Calculated properties

SiO2 (I-4) | LDA (remark: doubtful) | mean electron effective mass 2.03 electron masses [measured: SiO2 (amorphous): electron mass = 0.5 m_e (film, tunnelling effective mass, thermally grown thin oxide, Fowler-Nordheim tunnelling)]
Sc2AlBN4 (Pm), on the lattice of Ga2AlBN4 | MS2 | mean electron effective mass 0.99 electron masses
Be3Na2S4 (P-6m2), (0001)-plane biaxial strain: +2.4% | PBE | mean electron effective mass 0.61 electron masses
Hf3TiO8 (I-42m) | PBE | mean electron effective mass 3.03 electron masses
ordered In0.5Ga0.5S0.125Se0.875 (Pm) | PBEsol+D3(BJ) | mean electron effective mass 0.08 electron masses
SnHfCaPbO6 (F-43m) | PBE (remark: doubtful) | mean electron effective mass 0.36 electron masses
ZrCdO3 (R3c), uniaxial [1-100] strain of -1.5% | PBEsol | mean electron effective mass 0.41 electron masses
Na4H3F (Pm-3m), uniaxial [110] strain of -1% | PBEsol | mean electron effective mass 0.46 electron masses
ordered W0.25Mo0.75S2 (Imm2), (010)-plane biaxial strain: -2% | GFN1-xTB (tight binding) (remark: doubtful) | mean electron effective mass 1.08 electron masses
ZrSn2S6 (C2/m), -1.5% biaxial strain in the (001) plane | LDA | mean electron effective mass 0.66 electron masses
tetragonal PbTiO3 (P4mm), -3.6% biaxial strain in the (110) plane | r2SCAN | mean electron effective mass 0.74 electron masses
WO3 (P4/nmm), uniaxial [001] strain of +0.75% | r2SCAN+rVV10 (remark: doubtful) | mean electron effective mass 0.26 electron masses [measured: unstrained WO3 (P21/c): electron mass = 0.9 m_e (298 K, approximate value)]
marcasite-type OsP2 | r2SCAN | mean electron effective mass 0.80 electron masses
AlGaScN3 (I4mm) | LDA (remark: doubtful) | mean electron effective mass 0.26 electron masses
Hf4Sr2PbBaO12 (I4/mmm), (001)-plane biaxial strain: +0.5% | PBE | mean electron effective mass 0.82 electron masses
TiMgO3 (C2/m) | revTPSS | mean electron effective mass 2.99 electron masses
Hf2PtNiGe2 (P-4m2) | PBE (remark: doubtful: the gap is so narrow that the bands may be inverted) | mean electron effective mass 0.67 electron masses
YRbOSe (Pmm2) | PBEsol | mean electron effective mass 0.38 electron masses
ordered Rb0.5K0.5H2N (Pm), ε = +1.5% along [100], all other strain components zero | LDA | mean electron effective mass 0.39 electron masses
ordered PbS0.5Se0.25Te0.25, 2D slab | PBE | mean electron effective mass 0.22 electron masses
ZnGeN2 (R-3m) | PBE | mean electron effective mass 0.43 electron masses
ordered Sn1.5Ge0.5SiN4 (Pm) | PBEsol | mean electron effective mass 0.23 electron masses
ordered Cd0.4Zn0.6Se0.4Te0.6 (R3m) | r2SCAN | mean electron effective mass 0.11 electron masses
InSc2N3 (P-3m1), uniaxial [0001] strain of +2% | PBE | mean electron effective mass 0.51 electron masses